Calculated properties

ordered Ta$_{0.5}$Nb$_{0.5}$Bi (Pmm2, no. 25), (010) in-plane biaxial strain of +2% by rev-vdW-DF2 => ⟨σ$_{∥}$⟩ (tension positive) 1.592 GPa